Simulation summary

PBE+D3(BJ) predicts that zinc monoselenide has a computed smallest direct gap of 1.309 eV. Experiment gives it a band gap of 2.7 eV (zincblende, 298 K).
GGA-PBE gives RuAl3Ta4 [Im-3m] a ΔHf of 0.03 eV atom⁻¹.